crystal	space group	system	functional	remark	result
Zn2HfSnO6	R3	+2% biaxial strain in the (0001) plane	GGA-PBE	-	energy relative to the unstrained cell 9.371 meV/atom; mean in-plane stress, positive in tension 6.278 GPa
YAl2	Fd-3m	+1% biaxial strain in the (001) plane	GGA-PBE	-	volume 20.7 Å³ per atom
Ti3Nb2CN4	R3m	-	GGA-PBEsol	-	formation energy -1.47 eV per atom
ordered Ta0.75Nb0.25C	Pm-3m	-	r²SCAN	doubtful	density of states within about 0.2 eV of the Fermi level 0.325 states/eV per atom
ordered Ca3Si0.5Ge0.5N	Fm-3m	-	MACE-MPA-0 (machine-learned potential)	-	formation energy -0.68 eV per atom
ordered Sc0.5In0.5N	R-3m	-	GGA-PBE	-	calculated band gap 1.87 eV
Ba2SnTiO6	P4/mmm	under 16 GPa	GGA-PBE	-	volume 12.7 Å³ per atom
Hf6CO	P312	-	MACE-MPA-0 (machine-learned potential)	-	bulk modulus 144 GPa